DFT results

HSEsol gives Ag2RuCO2F6 (P-1) a calculated direct gap Eg^dir of 2.34 eV and a density of 3.83 g/cm^3.